Computed values

Compound; Space group; Case; Functional; Remark; Result
titanium disilicide; Fddd, orthorhombic; B_i migration, a < b < c; PBEsol on rescaled r2SCAN geometries; "not checked against measurements; by separate channels that join only at a higher energy"; "migration energy E_m within the (001) plane excluding ZPE 1.78 eV; diffusion barrier in the (001) plane with r2SCAN zero-point correction 1.74 eV"
Ru2Al3; I4/mmm, tetragonal; O_i migration; r²SCAN; not checked against measurements; "migration energy E_m within the (001) plane excluding ZPE 0.36 eV; (001) in-plane migration barrier with zero-point correction 0.32 eV"
titanium trialuminide; I4/mmm, tetragonal; N_i migration; r2SCAN+rVV10 on rescaled r2SCAN geometries; not checked against measurements; "migration energy E_m within the (001) plane excluding ZPE 1.49 eV; diffusion barrier in the (001) plane with r2SCAN zero-point correction 1.48 eV"
vanadium aluminum carbide; P63/mmc, hexagonal; H_i migration; PBEsol on rescaled r2SCAN geometries; not checked against measurements; "migration energy E_m within the (001) plane excluding ZPE 0.43 eV; diffusion barrier in the (001) plane with r2SCAN zero-point correction 0.47 eV"
nickel monosilicide; Pnma, orthorhombic; Cl_i migration, stable configuration: substitutional Cl on the Si sublattice plus the ejected Si atom; r2SCAN+rVV10 on rescaled r2SCAN geometries; "not checked against measurements; the small cell strains the interstitial, raising its energy; the small cell strains the saddle, raising its energy; an unconverged hop may be higher; a lower path may have been missed; reaching this path from the most stable site may cost more"; "migration energy E_m within the (001) plane excluding ZPE 1.66 eV; diffusion barrier in the (001) plane with r2SCAN zero-point correction 1.67 eV"
W2C; P-31m; H migration by the interstitial mechanism; RPBE on rescaled r2SCAN geometries; "not checked against measurements; reaching this path from the most stable site may cost more"; "migration energy E_m within the (001) plane excluding ZPE 0.34 eV; diffusion barrier in the (001) plane with r2SCAN zero-point correction 0.43 eV"
TiB2; P6/mmm; O migration by the interstitial mechanism; RPBE on rescaled r2SCAN geometries; not checked against measurements; "migration energy E_m within the (001) plane excluding ZPE 0.74 eV; diffusion barrier in the (001) plane with r2SCAN zero-point correction 0.70 eV"
titanium aluminide; P4/mmm, tetragonal; H_i migration; PBEsol on rescaled r2SCAN geometries; "not checked against measurements; run without spin, though r2SCAN would give the crystal moments"; "migration energy E_m within the (001) plane excluding ZPE 0.54 eV; diffusion barrier in the (001) plane with r2SCAN zero-point correction 0.58 eV"
Ti; P63/mmc; B migration by the interstitial mechanism; r²SCAN; this method missed its lab check on diffusivities; "migration energy E_m within the (001) plane excluding ZPE 1.28 eV; (001) in-plane migration barrier with zero-point correction 1.24 eV"
tantalum hemicarbide; P-3m1, trigonal; H_i migration; r2SCAN+rVV10 on rescaled r2SCAN geometries; not checked against measurements; "migration energy E_m within the (001) plane excluding ZPE 0.48 eV; diffusion barrier in the (001) plane with r2SCAN zero-point correction 0.46 eV"
niobium trialuminide; I4/mmm, tetragonal; O_i migration; RPBE on rescaled r2SCAN geometries; not checked against measurements; "migration energy E_m within the (001) plane excluding ZPE 0.52 eV; diffusion barrier in the (001) plane with r2SCAN zero-point correction 0.53 eV"
ditantalum nitride; P-31m, trigonal; O_i migration; r2SCAN+rVV10 on rescaled r2SCAN geometries; not checked against measurements; "migration energy E_m within the (001) plane excluding ZPE 1.30 eV; diffusion barrier in the (001) plane with r2SCAN zero-point correction 1.28 eV"
Ni2Al3; P-3m1; C migration by the interstitial mechanism; r²SCAN; not checked against measurements; "migration energy E_m within the (001) plane excluding ZPE 0.52 eV; (001) in-plane migration barrier with zero-point correction 0.49 eV"